Calculated properties

## interstitial H in amorphous In-Sn-Zn oxide (In:Sn:Zn = 3:1:2), mean over sites, Fermi level at the conduction band minimum, against ½H2
HSE06 results
remark: a learned potential made the glass; not checked against measurements; some of its traps are shallow in r2SCAN, and may ionise in a larger cell
formation energy in charge state -1: 0.75 eV

## amorphous In-Ga-Zn oxide (In:Ga:Zn = 10:1:1), O atom (bonded to 3 In and 1 Zn; 2.68 Å from the defect) at interstitial H (charge -1; as H on metal; nearest metals In at 1.9 Å, In at 2.2 Å, Ga at 2.9 Å, Zn at 2.9 Å and In at 3.1 Å)
r²SCAN results
remark: not checked against measurements; a learned potential made the glass; usually not the lowest form at this charge; without the cell's charged background, about 0.2 eV higher per unit of positive charge; with the core hole its sign may differ
O 1s binding energy shift in the initial-state approximation, relative to the O mean in the pristine film: 0.43 eV
ΔE_B(O 1s, initial state) with respect to the same site in the defect-free cell: -0.07 eV

## amorphous SiOₓ (x = 1.5) containing one interstitial Ag atom, charge +1, mean over cells
PBEsol on r²SCAN geometries results
remark: not checked against measurements; the glass is a bond-switching model
activation barrier for moving 10 Å from the ground-state site: 0.47 eV

## α-cristobalite SiO₂(101) with a single-silanol surface concentration of 4.9 × 10¹⁴ cm⁻², reaction O-AlMe2* + tBuOH → O-AlMe(OtBu)* + CH4 (co-reactant's ligand exchange; following O-H* + AlMe3 → O-AlMe2* + CH4; the grafted Al is bonded to one O and one OH of the surface), 1.63 nm² cell
transition-state theory on RPBE//r²SCAN+rVV10 results
remark: r2SCAN+rVV10 missed its lab check on barriers
lg(k/s⁻¹) for passage over the barrier from the adsorbed state at 100 °C: 3.4
lg(k/s⁻¹) for passage over the barrier from the adsorbed state at 200 °C: 5.3
lg(k/s⁻¹) for passage over the barrier from the adsorbed state at 300 °C: 6.6
lg(k/s⁻¹) for passage over the barrier from the adsorbed state at 400 °C: 7.5

## H-terminated GaN(0001̄), neutral S atom on N's site, H on three top atoms in four, 1.05 nm² cell
rev-vdW-DF2//r²SCAN+rVV10 results
remark: r2SCAN+rVV10 missed its lab check; its electronic state is in doubt; the polar slab has an unscreened field
surface segregation energy from the fifth atomic layer to a threefold site (negative if favourable): -1.66 eV
energy of segregation to atomic layer 3 from atomic layer 5 (negative values favor segregation): -0.24 eV

## Ru(0001) with a terrace I coverage of 4.0 nm⁻², etch step *RuI + *I → RuI2(g) (the Ru is an adatom, and takes I from the terrace), 1.01 nm² cell
RPBE//r²SCAN+rVV10 results
remark: not checked against measurements; its electronic state is in doubt; the open-shell product is less sure
reaction energy including product desorption: 3.75 eV
desorption energy of the gaseous reaction product: 3.58 eV

## unsupported (001) nanosheet comprising 6 cationic layers of antipolar Pbca-ZrO₂, indexed on a 10.1 × 5.3 × 5.1 Å cell, bare, doped with 2 Al for Zr and 1 O vacancy per 53 Å² cell, dopants in the outermost cation layer
LDA on r²SCAN+rVV10 geometries results
remark: not checked against measurements
E_sol (α-Al2O3 and m-ZrO₂ references): 0.176 eV per Al
change in E_vac(dopant side) − E_vac(far side) due to doping: -0.03 eV

## oxidative reaction between the HO₂⁻ ion and the Si–H bond of SiH(SiH₃)₂–H (a molecular model of silicon) in aqueous medium, 2 further explicit waters, etchant at 1 mol/L, multistep oxidation
B3LYP-D4/C-PCM results
remark: this method missed its lab check
free-energy increase ΔG at 25 °C between the two states identified by ωB97M-V as setting the barrier: 86.2 kJ/mol